{"compound": "(11-21)-oriented ZrLa23 surface", "space_group": "P63/mcm", "method": "DFT-r2SCAN", "surface energy [J/m2]": 0.77}
{"compound": "(001)-oriented ZrAsP surface", "space_group": "Pmma", "method": "DFT-r2SCAN", "work function [eV]": 5.57}
{"compound": "Na2KSb", "space_group": "Fm-3m", "method": "HSE06 with spin-orbit coupling", "excess of the least direct gap over the band gap by HSE06 with spin-orbit coupling [eV]": 0.00, "narrowing of HSE06's band gap by spin-orbit coupling [eV]": 0.19}
{"compound": "Ga2Ti6O", "space_group": "Fm-3m", "method": "DFT-r2SCAN", "volume [Å³/atom]": 14.7}
{"compound": "Rb2Zr21O6N18", "space_group": "P-62m", "method": "DFT-r2SCAN", "net moment [μB/atom]": 0.00}
{"compound": "SnAuPt5Ni26Ge30B", "space_group": "Pm", "system": "slab: large", "method": "DFT-r2SCAN", "remark": "−0.82 eV on another face", "adsorption energy of NH3 by r2SCAN [eV]": -1.31}
{"compound": "(0001)-oriented AcCsO2 surface", "space_group": "R-3m", "method": "r2SCAN+rVV10", "surface energy [J/m2]": 0.47}
{"compound": "(11-1)-oriented Hf5ScS8 surface", "space_group": "C2/m", "system": "slab: large", "method": "the study of adsorption in BEEF-vdW (on RPBE's structures)", "spread of the adsorption energy of H over BEEF-vdW's ensemble [eV]": 0.11}
{"compound": "Y12Co35AgB24", "space_group": "Cmmm", "method": "DFT-r2SCAN", "remark": "the magnetic order is undecided", "net moment [μB/atom]": 0.01}
{"compound": "(510)-oriented Zn2Mg5O7 surface", "space_group": "Cmc21", "method": "DFT-r2SCAN", "surface energy [J/m2]": 1.42}
{"compound": "(100)-oriented TiSi surface", "space_group": "P213", "method": "DFT-r2SCAN", "remark": "perhaps lowered by a distortion", "surface energy [J/m2]": 1.31}
{"compound": "SrC2-II", "space_group": "C2/c", "method": "DFT-HSE06", "calculated least direct gap [eV]": 3.83}